Calculations on the reaction H2* → 2 H* on Ru/Si-terminated CsCl-type RuSi(110) precovered with 6.2 P per nm² (0.97 nm² of surface per periodic cell) with RPBE//rev-vdW-DF2 yield a transition-state energy relative to the adsorbed reactant of 0.82 eV, an Ea,rev (from separately adsorbed products) of 0.71 eV and a TS energy vs. gas-phase reactant of 0.86 eV. With r²SCAN+rVV10//rev-vdW-DF2, we obtain for the reaction MoO2Br2* → MoO2Br* + Br* on Mo(110) precovered with 23.2 B per nm² (1.12 nm² cell) (remark: the same calculation in rev-vdW-DF2 missed its lab check on clean surfaces' barriers; a ligand has nearly left the adsorbed molecule; the saddle has no imaginary mode on a rigid slab) a transition-state energy relative to the adsorbed reactant of 0.07 eV. With rev-vdW-DF2, we obtain for C₂H₆* → C₂H₅* + H* on Ir(100) (remark: this method missed its lab check) a transition-state energy relative to the adsorbed reactant of 0.30 eV and a TS energy vs. gas-phase reactant of 0.00 eV. Calculations on the reaction Ru(PF3)* → Ru* + PF3* on Ru(0001) precovered with 5.9 CO per nm² (1.02 nm² of surface per periodic cell) with RPBE//rev-vdW-DF2 (remark: a bond is so stretched that an adsorbate may be little more than its pieces; a ligand is bound by another atom than usual) yield a transition-state energy relative to the adsorbed reactant of 0.21 eV. With RPBE//rev-vdW-DF2, we obtain for the elementary step *CH₂OH → *CHOH + *H on tetragonal-phase MoSi₂(110) with mixed Mo/Si termination a transition-state energy relative to the adsorbed reactant of 0.73 eV. Calculations on SiH₃Cl(ads) → SiH₃(ads) + Cl(ads) over Cl-precovered (6.9 per nm²) Ni/Si-terminated NiSi(111) (1.16 nm² of surface per periodic cell) with rev-vdW-DF2 (remark: this method missed its lab check on clean surfaces' barriers; the surface itself rearranges; the layer rearranges into a higher form than its reference, and a lower one may exist; DFT didn't follow the whole path) yield a transition-state energy relative to the adsorbed reactant of 1.50 eV and a TS energy vs. gas-phase reactant of 1.17 eV. Calculations on the dissociation of SiH₃Cl* into SiH₂Cl* and H* on the Si-terminated (112) surface of tetragonal WSi₂ precovered with 9.6 Si/nm² (1.24 nm² of surface per periodic cell) with optB88-vdW//rev-vdW-DF2 (remark: the same calculation in rev-vdW-DF2 missed its lab check on clean surfaces' barriers; the surface itself rearranges) yield a transition-state energy relative to the adsorbed reactant of 0.66 eV, an Ea,rev (from separately adsorbed products) of 1.13 eV and a TS energy vs. gas-phase reactant of 0.01 eV. Calculations on the reaction Al(dmap)(CH3)2* → Al(CH3)2* + dmap* on Al/Ni-terminated NiAl(110) precovered with 2.4 dmap per nm² (1.64 nm² cell, dmap: 1-dimethylamino-2-propoxide) with r²SCAN+rVV10//rev-vdW-DF2 (remark: the same calculation in rev-vdW-DF2 missed its lab check on clean surfaces' barriers; the layer has a lower arrangement that the search missed; the layer rearranges into a higher form than its reference, and a lower one may exist) yield a transition-state energy relative to the adsorbed reactant of 1.64 eV and a TS energy vs. gas-phase reactant of 1.07 eV. With RPBE//rev-vdW-DF2, we obtain for the reaction Rh(C2H4)2(acac)* → Rh(C2H4)(acac)* + C2H4* on Rh(111) precovered with 15.9 Zn per nm² (1.57 nm² cell, acac: acetylacetonate) (remark: the reactant is unbound in this method, so this means little) a transition-state energy relative to the adsorbed reactant of 1.27 eV. With r²SCAN+rVV10//rev-vdW-DF2, we obtain for the reaction Ru(acac)2(CO)2* → Ru(CH3C(O)CC(CH3)O)(acac)(CO)2* + H* on Al-terminated RuAl(100) precovered with 1.9 acac per nm² (1.61 nm² cell, acac: acetylacetonate) (remark: the same calculation in rev-vdW-DF2 missed its lab check on clean surfaces' barriers; an adsorbed state may be short-lived) a transition-state energy relative to the adsorbed reactant of 0.54 eV. Calculations on the reaction HfF3* → HfF2* + F* on Hf/N-terminated HfN(100) with RPBE//rev-vdW-DF2 yield a transition-state energy relative to the adsorbed reactant of 1.20 eV. With optB88-vdW//rev-vdW-DF2, we obtain for CH₃NCH(ads) → CH₂NCH(ads) + H(ads) on Al/Cu-terminated η2-CuAl(001) in the b < c < a axis setting (remark: the same calculation in rev-vdW-DF2 missed its lab check; the barrier may be too low, as DFT didn't follow the whole path) a transition-state energy relative to the adsorbed reactant of 1.09 eV. Calculations on the reaction AlH(acac)* → AlH* + acac* on Al/Cu-terminated θ-CuAl2(101) (acac: acetylacetonate) with r²SCAN+rVV10//rev-vdW-DF2 (remark: the same calculation in rev-vdW-DF2 missed its lab check) yield a transition-state energy relative to the adsorbed reactant of 1.31 eV. Calculations on SiH₃* scission to SiH₂* + H* on Si-terminated IrSi (011) (axis convention b < a < c) precovered by 15.3 Si nm⁻² (1.57 nm² of surface per periodic cell) with optB88-vdW//rev-vdW-DF2 (remark: the same calculation in rev-vdW-DF2 missed its lab check on clean surfaces' barriers; the layer is metastable) yield a transition-state energy relative to the adsorbed reactant of 0.87 eV. Calculations on the reaction Co(tmeda)Cl2* → Co(tmeda)Cl* + Cl* on Si-terminated CoSi2(111) precovered with 6.1 Co per nm² (1.49 nm² cell, tmeda: tetramethylethylenediamine) with rev-vdW-DF2 (remark: this method missed its lab check on clean surfaces' barriers; an adsorbed state may be short-lived; the saddle has no imaginary mode on a rigid slab) yield a transition-state energy relative to the adsorbed reactant of 0.02 eV. With r²SCAN+rVV10//rev-vdW-DF2, we obtain for the elementary step CHNH* → HCN* + H* on D0₂₃-type ZrAl₃(110) with Al termination (remark: the same calculation in rev-vdW-DF2 missed its lab check) a transition-state energy relative to the adsorbed reactant of 1.34 eV. Calculations on SiHCl₃* → SiCl₃* + H* on Br-precovered, Si-terminated Mo₃Si(110) (7.4 Br/nm²) (1.35 nm² of surface per periodic cell) with RPBE//rev-vdW-DF2 (remark: the layer rearranges into a higher form than its reference, and a lower one may exist; DFT didn't follow the whole path; the reactant is unbound in this method, so this means little) yield a transition-state energy relative to the adsorbed reactant of 2.47 eV. Calculations on the elementary step MoBr₃* + * → MoBr₂* + Br* on Mo₅Si₃(110) with Si termination with RPBE//rev-vdW-DF2 yield a transition-state energy relative to the adsorbed reactant of 0.50 eV. With RPBE//rev-vdW-DF2, we obtain for the fragmentation of surface-bound Mo(HBr)NBr₂ into surface-bound MoNBr₂ and HBr on the (001) face of beta-Mo₂N terminated by molybdenum and nitrogen (remark: a bond is so stretched that an adsorbate may be little more than its pieces; the saddle has no imaginary mode on a rigid slab) a transition-state energy relative to the adsorbed reactant of 0.02 eV. Calculations on CH₃CH₂CH₂C* → CH₃CH₂CHC* + H* on Si-terminated HfSi(210) (b < c < a) with rev-vdW-DF2 (remark: this method missed its lab check) yield a transition-state energy relative to the adsorbed reactant of 0.54 eV. With rev-vdW-DF2, we obtain for SiH₂I₂* → SiH₂I* + I* on Cl-precovered, Si-terminated NiSi₂(111) (8.7 Cl/nm²) (1.15 nm² of surface per periodic cell) (remark: this method missed its lab check on clean surfaces' barriers; the surface itself rearranges; the barrier may be too high, as the path starts above the reactants' lowest state; the layer rearranges into a higher form than its reference, and a lower one may exist) a transition-state energy relative to the adsorbed reactant of 2.42 eV. Calculations on the loss of one H atom from adsorbed COH to the Si/Ti-terminated Ti₅Si₃(0001) surface, leaving CO* and H* with rev-vdW-DF2 (remark: this method missed its lab check; the program warned about an electronic state) yield a transition-state energy relative to the adsorbed reactant of 0.30 eV. Calculations on Ta(CH₃)₃Cl₂(ads) → Ta(CH₂)(CH₃)₂Cl₂(ads) + H(ads) on Si-terminated TaSi₂(101̄2) at an H precoverage of 13.8 nm⁻² (1.53 nm² of surface per periodic cell) with optB88-vdW//rev-vdW-DF2 (remark: the same calculation in rev-vdW-DF2 missed its lab check on clean surfaces' barriers; the surface itself rearranges) yield a transition-state energy relative to the adsorbed reactant of 1.94 eV and a TS energy vs. gas-phase reactant of 1.19 eV. With optB88-vdW//rev-vdW-DF2, we obtain for the elementary step SiFI₃* → SiI₃* + F* on the Si-terminated ZrSi₂(021) surface, axes c < a < b (remark: the same calculation in rev-vdW-DF2 missed its lab check; the path may rise further; only an estimate, as no saddle converged; further bonds break past the saddle) a transition-state energy relative to the adsorbed reactant of 0.01 eV and a TS energy vs. gas-phase reactant of -0.91 eV. Calculations on the reaction Ni(CH2CHCH2)(Cp)* → Ni(CH2CHCH2)* + (Cp)* on Ni-terminated δ-Ni2Si(100) (axes b < a < c) precovered with 2.9 N(CH3)2 per nm² (1.05 nm² cell) with RPBE//rev-vdW-DF2 (remark: the layer rearranges into a higher form than its reference, and a lower one may exist; an adsorbate's ring lies on the surface, and has nearly left its metal; the barrier may be too high, as the path starts above the reactants' lowest state; the reactant is unbound in this method, so this means little) yield a transition-state energy relative to the adsorbed reactant of 0.88 eV. Calculations on the reaction TaCp2(NH)* → TaCp2* + NH* on N-terminated ε-TaN(10-11) with RPBE//rev-vdW-DF2 yield a transition-state energy relative to the adsorbed reactant of 0.77 eV.